Simulation summary

Task: estimate the r2SCAN+rVV10 result for a 4-atom Mo cluster on bare hexagonal La2O3(0001) (lowest flat-lying form) (remark: the flat form isn't level).
Answer: minimum Mo-Mo interatomic distance in the cluster 2.25 angstrom, nearest-neighbor distance to a surface O atom 2.02 angstrom, sum of the Bader charges of the cluster atoms 0.33 e, net spin magnetization of the cluster by Hirshfeld partitioning 0.0 Bohr magnetons and metal–support adhesion energy of the whole cluster, with the free cluster held in its adsorbed shape (positive if bound) 5.36 eV